P-type carriers in Mg9Si5 (space group P63/m) was studied in HSE06 + SOC, where its max. power factor/τ (Seebeck magnitude ≥ 100 μV/K, T = 300 K) equals 4.8 ×10¹⁰ W/(m K² s) and its max. power factor/τ (Seebeck magnitude ≥ 100 μV/K, T = 600 K) equals 44 ×10¹⁰ W/(m K² s).